Calculated properties

- InGaZnO<sub>4</sub> quenched into the amorphous state at 270 K ps⁻¹, Ga atom (bonded to 4 O at 1.79 to 1.86 Å), pristine, quenched model 1: r2SCAN (remark: such values missed their lab check; a learned potential made the glass) ⁷¹Ga quadrupole coupling C_Q (eQV_zz/h) 18.2 MHz, quadrupole asymmetry parameter η 0.59